First-principles data

formula, system, method, remark, result
"NH2O⁻-mediated Si–P bond cleavage in SiH2(OH)–PH2 in water, a cluster model of phosphorus-doped silicon", "3 further explicit waters, etchant at 1 mol/L, associative path", ωB97M-V/SMD//B3LYP-D4, this method missed its lab check, electronic energy of the reactant complex relative to the separated reactants -79.6 kJ/mol; electronic energy of the first transition state relative to the separated reactants (Si-O forms) -47.6 kJ/mol; electronic energy of the first intermediate relative to the separated reactants (adduct) -76.6 kJ/mol; electronic energy of the second transition state relative to the separated reactants (Si-P breaks) -57.5 kJ/mol; electronic energy of the second intermediate relative to the separated reactants (with the bond broken and a new group on the center) -75.5 kJ/mol; electronic energy of the third transition state relative to the separated reactants (H transfer) -64.0 kJ/mol
"attack of OH⁻, accompanied by N(CH3)4⁺, that cleaves the Si–Ge bond of SiH2(OH)-GeH3 (a molecular model of SiGe) in water", "3 further explicit waters, etchant at 1 mol/L, its parts already together, associative path", ωB97M-V/SMD//B3LYP-D4, this method missed its lab check, electronic energy of the reactant complex relative to the separated reactants -81.7 kJ/mol; electronic energy of the first transition state relative to the separated reactants (Si-O forms and H transfer) -26.9 kJ/mol; electronic energy of the first intermediate relative to the separated reactants (adduct) -65.3 kJ/mol; electronic energy of the second transition state relative to the separated reactants (Si-Ge breaks) -66.1 kJ/mol; electronic energy of the second intermediate relative to the separated reactants (with the bond broken and a new group on the center) -103.8 kJ/mol; electronic energy of the third transition state relative to the separated reactants (H transfer) -74.1 kJ/mol
wet-etch step in which H3PO4 and H3O⁺ in water jointly break the Si-O bond of the SiO2 cluster model Si(OSiH3)2(OH)-OH, "3 further explicit waters, etchant at 1 mol/L, its parts already together, associative path", ωB97M-V/SMD//B3LYP-D4, this method missed its lab check, electronic energy of the reactant complex relative to the separated reactants -51.8 kJ/mol; electronic energy of the first transition state relative to the separated reactants (Si-O forms) -10.2 kJ/mol; electronic energy of the first intermediate relative to the separated reactants (adduct) -26.9 kJ/mol; electronic energy of the second intermediate relative to the separated reactants (adduct) -27.3 kJ/mol; electronic energy of the second transition state relative to the separated reactants (Si-O breaks) -24.5 kJ/mol; electronic energy of the product complex relative to the separated reactants -56.2 kJ/mol